{"formula": "c-silicon", "case": "Pt-O pair (Pt_{Si}–Oᵢ), charge +1, Cs symmetry, local vibrational mode: the highest of 2, an asymmetric Si-O-Si stretch", "xc": "RPBE at r²SCAN's lattice", "harmonic frequency calculated in the 64-atom host supercell with one k-point [cm^-1]": 1075}
{"formula": "low quartz (silica)", "case": "B-S pair (B_{Si}–S_{O}), charge 0, C1 symmetry, local vibrational mode: the 3rd highest of 4, in a phonon gap", "xc": "RPBE at r²SCAN's lattice", "remark": "its lab check passed, but had no case like this", "mode frequency (harmonic) [cm^-1]": 906}